CoDyGe (space group Pnma) was studied in r2SCAN, where its ρ_calc equals 9.22 g/cc, its formation energy with respect to competing phases equals 17 meV per atom and its density of states at the Fermi level equals 0.45 per eV per atom.

Mn2NbO6 (space group P42nm) was studied in r2SCAN+U, where its modulus of rigidity equals 81 GPa and its Young's modulus (Y) equals 216 GPa.

Within r2SCAN+U, MnNi2GeO6 (space group R-3) is found to have a largest atomic magnetic moment of 2.57 Bohr magnetons, a magnetization of 0.00 T and an energy of the lowest non-ferromagnetic order relative to the ferromagnetic state of -44 meV per magnetic atom.

Within r2SCAN, RuAuLaO4 (space group P2_1/m) is found to have a largest atomic magnetic moment of 1.04 Bohr magnetons, a magnetization of 0.00 T, a spin polarization ratio at the Fermi energy (absolute value) of 0.00 % and an energy of the lowest non-ferromagnetic order relative to the ferromagnetic state of -5 meV per magnetic atom.

Within HSE06, RhSbTe2S (space group Pnma) is found to have a calculated energy gap of 0.25 eV.

Ga2Fe3Hf3Ge (space group P-62m) was studied in r2SCAN, where its formation enthalpy equals -0.40 eV atom⁻¹.

Within r2SCAN, MnReN2 (space group R3m) is found to have a formation enthalpy of -0.18 eV atom⁻¹.

Within r2SCAN+U, MnGeSbO6 (space group Pmn21) is found to have a K_0 of 171 GPa.

Sn2ZnSb2 (space group F222) was studied in r2SCAN+rVV10, where its net magnetic moment μ equals 0.00 μB/atom.

Within HSEsol, InCsI4 (space group P2_1/c) is found to have a formation enthalpy of -1.02 eV atom⁻¹.

Within r2SCAN+rVV10, Ni3GeS5 (space group P21/m) is found to have an atomic volume of 16.2 A^3/atom.

Within r2SCAN, Cr11VTa4Ti2 (space group P-3m1) is found to have a net magnetic moment μ of 0.00 μB/atom.

pyrite-type NiS2 (space group Pa-3) was studied in r2SCAN, where its formation enthalpy equals -0.43 eV atom⁻¹. Experimentally, it has a formation enthalpy of -131.38 kJ/mol (cubic, 298.15 K).

Within r2SCAN, MoFeRbO5 (space group P2_1) is found to have a ρ_calc of 3.35 g/cc, a formation energy with respect to competing phases of 59 meV per atom and a crystal binding energy relative to isolated atoms of 5.17 eV atom⁻¹.

bixbyite Ti2O3 was studied in r2SCAN+U, where its formation enthalpy equals -3.15 eV atom⁻¹. Experimentally, Ti2O3 (trigonal, R-3c) has a formation enthalpy of -1521 kJ/mol (298 K).

Within r2SCAN+rVV10, AuMnTiP (space group Cm) is found to have a ρ_calc of 9.68 g/cc, a formation energy with respect to competing phases of 74 meV per atom, a crystal binding energy relative to isolated atoms of 4.71 eV atom⁻¹ and a density of states at the Fermi level of 0.31 per eV per atom.